{"compound": "β-Si₃N₄(0001) (6.0 NH₂, 6.0 NH per nm²) after NH₂ → Cl exchange at 4.0 per nm²", "system": "one impact of a neutral 25 eV Ar atom, normal incidence, impact parameters 1.45 Å to Cl (0.3 Å above the surface) and 1.65 Å to H (0.8 Å below), slab at 0 K, depth measured from the topmost host atom, positive inward", "method": "r2SCAN molecular dynamics", "remark": "one trajectory, not a mean", "instantaneous slab kinetic energy (t = 41.4 fs) [eV]": 8.37, "instantaneous slab kinetic energy (t = 44.1 fs) [eV]": 9.16, "instantaneous slab kinetic energy (t = 96 fs) [eV]": 6.01, "instantaneous slab kinetic energy (t = 159.1 fs) [eV]": 7.11, "instantaneous slab kinetic energy (t = 202.6 fs) [eV]": 5.71, "instantaneous slab kinetic energy (t = 262.6 fs) [eV]": 4.90}
{"compound": "α-cristobalite SiO₂(101) at 4.9 single silanols nm⁻² after addition of HCl (2.5 nm⁻²)", "system": "one impact of a neutral 25 eV Ar atom, incident along the normal, aimed at a point 0.1 Å from the highest Si atom, on a line that passes 1.16 Å from H 0.5 Å above the top and 0.81 Å from O 0.1 Å below the top, slab at 0 K, depths below the host's highest atom, negative above it", "method": "r2SCAN molecular dynamics", "remark": "the total energy wasn't well conserved; one trajectory, not a mean", "instantaneous slab kinetic energy (t = 34.6 fs) [eV]": 11.01, "instantaneous slab kinetic energy (t = 44.6 fs) [eV]": 10.40, "instantaneous slab kinetic energy (t = 97.8 fs) [eV]": 7.65, "instantaneous slab kinetic energy (t = 158 fs) [eV]": 8.59, "instantaneous slab kinetic energy (t = 242.2 fs) [eV]": 6.52, "instantaneous slab kinetic energy (t = 305.1 fs) [eV]": 6.04}
{"compound": "AlN(0001), with NH2 on three in four of the top Al atoms and NH3 on the rest", "system": "one impact of a neutral 25 eV Ar atom, incident along the normal, on a line that passes 0.88 Å from H 0.5 Å above the top and 0.77 Å from H 0.3 Å above the top, slab at 0 K, depths below the host's highest atom, negative above it", "method": "r2SCAN molecular dynamics", "remark": "the total energy wasn't well conserved; one trajectory, not a mean", "instantaneous slab kinetic energy (t = 1.2 fs) [eV]": 0.00, "instantaneous slab kinetic energy (t = 7.1 fs) [eV]": 0.00, "instantaneous slab kinetic energy (t = 13 fs) [eV]": 0.19, "instantaneous slab kinetic energy (t = 20.4 fs) [eV]": 4.60, "instantaneous slab kinetic energy (t = 35.5 fs) [eV]": 14.21, "instantaneous slab kinetic energy (t = 71.1 fs) [eV]": 7.01}
{"compound": "hydroxylated monoclinic HfO2(-111), with 2.3 terminal OH, 2.3 bridging OH and 2.3 H2O per nm²", "system": "one impact of a neutral 25 eV Ar atom, normal incidence, impact parameters 1.16 Å to H (0.2 Å above the surface) and 1.18 Å to O (0.3 Å below), slab at 0 K, depth measured from the topmost host atom, positive inward", "method": "r2SCAN molecular dynamics", "remark": "the total energy wasn't well conserved; one trajectory, not a mean", "instantaneous slab kinetic energy (t = 42.1 fs) [eV]": 5.10, "instantaneous slab kinetic energy (t = 51.6 fs) [eV]": 7.23, "instantaneous slab kinetic energy (t = 59.4 fs) [eV]": 7.19, "instantaneous slab kinetic energy (t = 71.3 fs) [eV]": 6.78, "instantaneous slab kinetic energy (t = 97.1 fs) [eV]": 7.35, "instantaneous slab kinetic energy (t = 107.7 fs) [eV]": 6.59}
{"compound": "clean (100) surface of MgO", "system": "one impact of a neutral 50 eV Ar atom, perpendicular impact 0.1 Å from the topmost atom (O), trajectory 0.09 Å from O at the top and 0.10 Å from Mg at −2.1 Å relative to the top, substrate T = 0 K, depth referenced to the highest host atom, negative values above it", "method": "r2SCAN molecular dynamics", "remark": "one trajectory, not a mean", "instantaneous slab kinetic energy (t = 50.7 fs) [eV]": 19.57, "instantaneous slab kinetic energy (t = 110.6 fs) [eV]": 14.16, "instantaneous slab kinetic energy (t = 141.2 fs) [eV]": 13.22, "instantaneous slab kinetic energy (t = 168.6 fs) [eV]": 13.03, "instantaneous slab kinetic energy (t = 196.1 fs) [eV]": 19.32, "instantaneous slab kinetic energy (t = 237.7 fs) [eV]": 12.63}
{"compound": "pristine (100)-oriented Si₀.₅Ge₀.₅ surface with p(2×2)-ordered asymmetric dimers", "system": "one impact of a neutral 35 eV Ar atom, impinging along the normal, 0.1 Å off the middle of the widest gap between top atoms, lateral distances 0.51 Å to Ge sitting 2.9 Å below the top and 1.52 Å to Ge sitting 4.3 Å below the top, 0 K slab, depths referenced to the host's top atom (positive below, negative above)", "method": "r2SCAN molecular dynamics", "remark": "one trajectory, not a mean", "instantaneous slab kinetic energy (t = 33.8 fs) [eV]": 6.15, "instantaneous slab kinetic energy (t = 35.4 fs) [eV]": 9.30, "instantaneous slab kinetic energy (t = 64.6 fs) [eV]": 16.10, "instantaneous slab kinetic energy (t = 102.1 fs) [eV]": 11.47, "instantaneous slab kinetic energy (t = 123.3 fs) [eV]": 6.50, "instantaneous slab kinetic energy (t = 154.6 fs) [eV]": 5.94}
{"compound": "initially bare Si(100), with buckled dimers (p(2×2)), after adding 13.5 F per nm²", "system": "one impact of a neutral 35 eV Ar atom, incident along the normal, on a line that passes 0.72 Å from F 1.0 Å above the top and 1.81 Å from Si 0.2 Å below the top, slab at 0 K, depths below the host's highest atom, negative above it", "method": "r2SCAN molecular dynamics", "remark": "one trajectory, not a mean", "instantaneous slab kinetic energy (t = 299.3 fs) [eV]": 8.88, "instantaneous slab kinetic energy (t = 466.9 fs) [eV]": 8.73}
{"compound": "initially bare TiN(100), after adding 8.4 O per nm²", "system": "one impact of a neutral 25 eV Ar atom, incident along the normal, aimed at a point 0.1 Å from the highest Ti atom, on a line that passes 0.10 Å from Ti at the top and 1.90 Å from O 0.2 Å above the top, slab at 0 K, depths below the host's highest atom, negative above it", "method": "r2SCAN molecular dynamics", "remark": "one trajectory, not a mean", "instantaneous slab kinetic energy (t = 44.8 fs) [eV]": 14.18, "instantaneous slab kinetic energy (t = 63.7 fs) [eV]": 11.85, "instantaneous slab kinetic energy (t = 82 fs) [eV]": 7.66, "instantaneous slab kinetic energy (t = 122.3 fs) [eV]": 7.51, "instantaneous slab kinetic energy (t = 246.1 fs) [eV]": 6.25}